Q: What does vdW-DF-cx give for Ti substituting for Nb (TiNb) (next to 4 Ge, 4 Nb, 4 Ni and 1 Si) in tetragonal Ni$_{2}$Nb$_{2}$GeSi [P4mm] (sublattice concentration 1/8)?
A: The density of states N(E) averaged over approximately E$_{F}$ ± 0.4 eV is 0.725 states/eV per atom.

Q: What does BLYP give for Mg15Mn [P-6m2]?
A: The density of states N(E) averaged over approximately E$_{F}$ ± 0.4 eV is 0.462 states/eV per atom, the spin polarization P close to the Fermi level is -22.93 % and the maximum atom-resolved spin moment is 3.552 μB.

Task: estimate the r2SCAN+D3(BJ)-ATM+SOC result for rhombohedral MoHf$_{4}$C$_{3}$N$_{2}$ [R$\bar{3}$m].
Answer: density of states N(E) averaged over approximately E$_{F}$ ± 0.4 eV 0.238 states/eV per atom

Task: estimate the HSE12 result for Sn substituting for Si in SrPt3Si2 [P6/mmm] (1 in 12).
Answer: density of states N(E) averaged over approximately E$_{F}$ ± 0.4 eV 0.366 states/eV per atom

Q: What does HSE give for tetragonal PdMgSrSi$_{2}$ [I$\bar{4}$m2]?
A: The density of states N(E) averaged over approximately E$_{F}$ ± 0.4 eV is 0.272 states/eV per atom.

Task: estimate the SOGGA result for a neutral Cr antisite on the As site (CrAs) (next to 3 Cr and 6 Ti) in hexagonal CrTiAs [P$\bar{6}$2m] (27-atom simulation cell).
Answer: density of states N(E) averaged over approximately E$_{F}$ ± 0.4 eV 0.681 states/eV per atom

Task: estimate the GGA-PBEsol result for Fe2Al3Si [Fd-3m].
Answer: density of states N(E) averaged over approximately E$_{F}$ ± 0.4 eV 0.601 states/eV per atom

Task: estimate the N12 result for monoclinic Ni$_{3}$PdN [C2/m].
Answer: density of states N(E) averaged over approximately E$_{F}$ ± 0.4 eV 1.226 states/eV per atom

Q: What does BEEF-vdW give for As substituting for Ge (AsGe) in orthorhombic scandium monogermanide [Cmcm] (25% As doping)?
A: The density of states N(E) averaged over approximately E$_{F}$ ± 0.4 eV is 0.452 states/eV per atom.

Task: estimate the HISS result for Ta substituting for Ti (TaTi) in D022 titanium trialuminide (sublattice concentration 1/9).
Answer: density of states N(E) averaged over approximately E$_{F}$ ± 0.4 eV 0.295 states/eV per atom

Task: estimate the r2SCAN+SOC result for neutral Li in an interstitial position (Li$_\text{i}$) in monoclinic GaIn$_{5}$N$_{4}$As$_{2}$ [Cm] (24-atom simulation cell).
Answer: density of states N(E) averaged over approximately E$_{F}$ ± 0.4 eV 0.091 states/eV per atom

Q: What does rev-vdW-DF2 give for Bi substituting for Ge (5-fold site) in La3Pd4Ge4 [C2/m] (1 in 12)?
A: The density of states N(E) averaged over approximately E$_{F}$ ± 0.4 eV is 0.650 states/eV per atom.

Q: What does optB86b-vdW give for Ti substituting for Nb in Nb2Ru6B [Fm-3m] (1 in 8) (remark: doubtful: the average over energy may be far from the value at the Fermi level itself, and can even change the other way)?
A: The density of states N(E) averaged over approximately E$_{F}$ ± 0.4 eV is 0.785 states/eV per atom.

Q: What does HSE give for In3CuAl3Ge2 [P-62m]?
A: The density of states N(E) averaged over approximately E$_{F}$ ± 0.4 eV is 0.340 states/eV per atom.

Q: What does r2SCAN+rVV10 give for Al substituting for Fe (AlFe) (next to 5 Co and 3 Fe) in rhombohedral Co$_{3}$Fe$_{5}$ [R$\bar{3}$m] (sublattice concentration 1/20)?
A: The density of states N(E) averaged over approximately E$_{F}$ ± 0.4 eV is 0.360 states/eV per atom, the spin polarization P close to the Fermi level is -18.91 %, the total spin moment m$_{s}$ of the cell is 72.35 μB and the maximum atom-resolved spin moment is 2.997 μB.

Task: estimate the HSE12 result for a neutral Ru-on-Co antisite (next to 4 Co, 4 Ru and 4 Ta) in Ta2Ru3Co3 [P4mm] (32-atom cell).
Answer: density of states N(E) averaged over approximately E$_{F}$ ± 0.4 eV 0.554 states/eV per atom

Q: What does vdW-DF-C09 give for Ti substituting for Nb (site 3 of 3) in TaNb5Mo6 [C2/m] (1 in 10)?
A: The density of states N(E) averaged over approximately E$_{F}$ ± 0.4 eV is 0.791 states/eV per atom.

Q: What does GGA-PBEsol give for Nb4Cu8Al3Ga [I4/mmm]?
A: The density of states N(E) averaged over approximately E$_{F}$ ± 0.4 eV is 0.527 states/eV per atom and the NbCu$_{2}$Al–NbCu$_{2}$Ga mixing energy (P4/mmm endmembers as reference) is -1.008 meV per atom.

Task: estimate the r2SCAN+SOC result for Au substituting for Ru (next to 3 Pt and 9 Ru) in Ru5Pt [P-62m] (1 in 30).
Answer: density of states N(E) averaged over approximately E$_{F}$ ± 0.4 eV 0.943 states/eV per atom

Q: What does TM give for rhombohedral BiIn$_{5}$Au$_{6}$ [R32]?
A: The density of states N(E) averaged over approximately E$_{F}$ ± 0.4 eV is 0.370 states/eV per atom.

Task: estimate the r2SCAN+SOC result for a neutral Sn-site vacancy (VSn) (next to 6 S) in a sheet of Sn$_{3}$TaS$_{6}$Se$_{2}$ (36-atom simulation cell).
Answer: density of states N(E) averaged over approximately E$_{F}$ ± 0.4 eV 0.251 states/eV per atom

Q: What does TM give for PtV2Se6 [C2/m]?
A: The density of states N(E) averaged over approximately E$_{F}$ ± 0.4 eV is 0.465 states/eV per atom, the spin polarization P close to the Fermi level is 43.22 % and the maximum atom-resolved spin moment is 1.203 μB.

Task: estimate the HISS result for a neutral Ca-site vacancy (VCa) in tetragonal Zn$_{4}$Ca$_{2}$GeSi$_{3}$ [P$\bar{4}$m2] (30-atom simulation cell).
Answer: density of states N(E) averaged over approximately E$_{F}$ ± 0.4 eV 0.177 states/eV per atom

Q: What does MS0 give for tetragonal BiSc$_{4}$TeSe$_{2}$ [I$\bar{4}$m2]?
A: The density of states N(E) averaged over approximately E$_{F}$ ± 0.4 eV is 0.561 states/eV per atom.